Calculated properties

PBEsol on HSE06 geometries predicts that an Ir atom occupying a Ga lattice site (IrGa) in β-gallium(III) oxide (charge +1, spin 1/2, on the Ga site with 6 O at a mean 2.00 Å, about Cs symmetry, nucleus: Ga with 4 O at 1.82 to 1.91 Å, 3.36 Å from the atom with the most spin) (remark: the isotropic part lacks core polarization) has an isotropic ⁶⁹Ga hyperfine coupling a of 40.4 MHz and an axial ⁶⁹Ga hyperfine coupling b (A∥ = a + 2b) of 3.43 MHz. DD-PBE0 on HSE06 geometries gives the Be–B complex (BeGa–BGa) in hexagonal gallium(III) nitride (charge 0, spin 1/2, about Cs symmetry, nucleus: Ga with 4 N at 1.94 to 1.98 Å, 4.02 Å from the atom with the most spin, mean of 2 alike) (remark: the isotropic part lacks core polarization) an isotropic ⁶⁹Ga hyperfine coupling a of 3.73 MHz and an axial ⁶⁹Ga hyperfine coupling b (A∥ = a + 2b) of 2.78 MHz. HSE06 predicts that the Ti interstitial (Ti_i) in ZB gallium(III) arsenide (charge +2, spin 1, about C3v symmetry, nucleus: Ga with 4 As at 2.38 to 2.56 Å and 1 Ti at 2.66 Å, 2.66 Å from the atom with the most spin, mean of 3 alike) (remark: the isotropic part lacks core polarization) has an isotropic ⁶⁹Ga hyperfine coupling a of -38.4 MHz and an axial ⁶⁹Ga hyperfine coupling b (A∥ = a + 2b) of 3.29 MHz. DD-PBE0 on HSE06 geometries gives the vacancy–S complex (VGa–SP) in 3C-gallium(III) phosphide (charge 0, spin 1, about C3v symmetry, nucleus: Ga with 4 P at 2.36 to 2.38 Å, 2.36 Å from the atom with the most spin, mean of 6 alike) (remark: rough, as it's sensitive to the k-mesh; the isotropic part lacks core polarization) an isotropic ⁶⁹Ga hyperfine coupling a of -7.77 MHz and an axial ⁶⁹Ga hyperfine coupling b (A∥ = a + 2b) of 3.13 MHz. PBEsol on HSE06 geometries gives the Ga–Al complex (GaIn–AlIn) in bixbyite indium(III) oxide (charge +1, spin 1/2, on the In site with 6 O at a mean 2.18 Å and the In site with 6 O at a mean 2.19 Å, about C1 symmetry, nucleus: Ga with 5 O at 1.91 to 2.06 Å, part of the defect, 2.71 Å from the atom with the most spin) (remark: the isotropic part lacks core polarization) an isotropic ⁶⁹Ga hyperfine coupling a of -24.8 MHz and an axial ⁶⁹Ga hyperfine coupling b (A∥ = a + 2b) of -0.45 MHz. DD-PBE0 on HSE06 geometries gives the Zn–W complex (ZnGa–WIn) in monoclinic IGZO (InGaZnO4) (P2/m) (Ga and Zn ordered in rows, charge +1, spin 1/2, on the In site with 6 O at a mean 2.19 Å, about C1 symmetry, nucleus: Ga with 5 O at 1.84 to 2.12 Å, 3.63 Å from the atom with the most spin) (remark: the isotropic part lacks core polarization) an isotropic ⁶⁹Ga hyperfine coupling a of 31.9 MHz and an axial ⁶⁹Ga hyperfine coupling b (A∥ = a + 2b) of 1.66 MHz.